Simulation summary

According to r2SCAN, Ag$_3$Au$_2$Ga (Pmm2) has a mean Bader basin volume (Ag) of 16.4 Å³, a mean Bader basin volume (Au) of 19.9 Å³ and a mean Bader basin volume (Ga) of 14.6 Å³.
According to r2SCAN, Ti$_4$V$_2$Zn$_3$C$_3$ (C2/c) has a mean Bader basin volume (Ti) of 9.9 Å³, a mean Bader basin volume (V) of 10.0 Å³, a mean Bader basin volume (Zn) of 19.8 Å³ and a mean Bader basin volume (C) of 12.1 Å³.
According to r²SCAN+rVV10, TlInCl3 (P-3) has a mean Bader basin volume (Tl) of 31.9 Å³, a mean Bader basin volume (In) of 19.8 Å³ and a mean Bader basin volume (Cl) of 32.0 Å³.
According to r2SCAN, SnWO$_4$ (P2/c) has a mean Bader basin volume (Sn) of 23.7 Å³, a mean Bader basin volume (W) of 9.2 Å³ and a mean Bader basin volume (O) of 15.0 Å³.
According to r2SCAN, YAl (Pbcm) has a mean Bader basin volume (Y) of 18.5 Å³ and a mean Bader basin volume (Al) of 28.6 Å³.
According to r²SCAN+rVV10, Rb$_3$AuI$_2$ (Immm) has a mean Bader basin volume (Rb) of 30.4 Å³, a mean Bader basin volume (Au) of 55.8 Å³ and a mean Bader basin volume (I) of 63.2 Å³.
At the r2SCAN level, Sr$_2$RhSn$_2$ (C2/m) shows a mean Bader basin volume (Sr) of 21.2 Å³, a mean Bader basin volume (Rh) of 28.2 Å³ and a mean Bader basin volume (Sn) of 36.5 Å³.
According to r²SCAN+rVV10, NaBa3O2 (Cmcm) has a mean Bader basin volume (Na) of 83.9 Å³, a mean Bader basin volume (Ba) of 43.1 Å³ and a mean Bader basin volume (O) of 20.3 Å³.
At the r²SCAN+rVV10 level, WMo$_2$Se$_2$S$_4$ (P3m1) shows a mean Bader basin volume (W) of 12.9 Å³, a mean Bader basin volume (Mo) of 13.0 Å³, a mean Bader basin volume (Se) of 23.0 Å³ and a mean Bader basin volume (S) of 22.6 Å³.
At the r2SCAN level, Ba$_2$PtAu$_3$Ge$_4$ (P$\bar{4}$m2) shows a mean Bader basin volume (Ba) of 24.8 Å³, a mean Bader basin volume (Pt) of 24.3 Å³, a mean Bader basin volume (Au) of 25.0 Å³ and a mean Bader basin volume (Ge) of 18.7 Å³.
At the r²SCAN+U level, Ba$_2$CuPtO$_6$ (P$\bar{3}$m1) shows a mean Bader basin volume (Ba) of 23.3 Å³, a mean Bader basin volume (Cu) of 7.6 Å³, a mean Bader basin volume (Pt) of 11.5 Å³ and a mean Bader basin volume (O) of 13.0 Å³.
According to r2SCAN, olivine LiMgAsO$_4$ has a mean Bader basin volume (Li) of 3.1 Å³, a mean Bader basin volume (Mg) of 4.8 Å³, a mean Bader basin volume (As) of 7.5 Å³ and a mean Bader basin volume (O) of 15.0 Å³.
At the r²SCAN+rVV10 level, Rb$_4$TlLa$_3$S$_8$ (R$\bar{3}$m) shows a mean Bader basin volume (Rb) of 28.2 Å³, a mean Bader basin volume (Tl) of 21.6 Å³, a mean Bader basin volume (La) of 21.4 Å³ and a mean Bader basin volume (S) of 34.3 Å³.
At the r2SCAN level, K$_6$SrO$_4$ (P6$_3$mc) shows a mean Bader basin volume (K) of 20.8 Å³, a mean Bader basin volume (Sr) of 17.4 Å³ and a mean Bader basin volume (O) of 21.6 Å³.
At the r2SCAN level, Ca$_2$PtZn$_3$Ga$_4$ (P$\bar{4}$m2) shows a mean Bader basin volume (Ca) of 14.2 Å³, a mean Bader basin volume (Pt) of 25.7 Å³, a mean Bader basin volume (Zn) of 18.3 Å³ and a mean Bader basin volume (Ga) of 19.6 Å³.
At the r²SCAN+rVV10 level, Rb$_2$PtBr$_4$ (I4/mmm) shows a mean Bader basin volume (Rb) of 28.0 Å³, a mean Bader basin volume (Pt) of 27.9 Å³ and a mean Bader basin volume (Br) of 37.6 Å³.